Calculated properties

crystal & symmetry & case & functional & remark & result \\
\hline
(NH$_{2}$ + H)/AlN(10$\bar{1}$0) at full coverage (one NH$_{2}$ atop each surface Al, one H atop each surface N) & - & band of the antisymmetric N-H stretch of NH2 bonded to Al and Hf (one mode per cell) at the reacting site after the step N-H* + HfCl4 → N-HfCl3* + HCl, lateral cell size 0.9 nm² & rev-vdW-DF2 & the product may have lower forms & average length of the bonds undergoing the stretching vibration 1.030 Å \\
copper & Fm$\bar{3}$m & substitutional Ru-Cl pair (both on Cu sites), 108-site supercell, pair separation 3.86 Å, lattice-site separation 3.57 Å, 4 common host neighbors & r2SCAN & - & relaxation volume difference ΔΩ$_{rel}$ (pair minus sum of isolated defects) 0.2 Å³; maximum displacement d$_{max}$ of the host atoms 0.11 Å; Ru Bader charge -0.28 e; shortest ruthenium-copper distance 2.55 Å; distance of the ruthenium atom from its nominal lattice position 0.03 Å; Cl Bader charge -0.60 e \\
InGaZnO4 & P2/m & Tc on Ga's site, with its cations ordered, net spin 2 μB at charge +2 and 3 μB at charge +1 & DD-r2SCAN + one-dimensional multiphonon theory with HSE06 coupling & such values missed their lab check badly, and real capture can be far faster & direct multiphonon-emission cross section for valence-band hole capture at 300 K, q = +1 9.8e-22 cm² \\
zinc-blende GaP & F-43m & interstitial F, charge -1 & HSE06 (partly with r2SCAN force constants) + T-matrix & not checked against measurements; the defect's scattering is probably a little low; a weak resonance can come from the cell's size & phonon-scattering resonance frequency f$_{res}$ 2.3 THz \\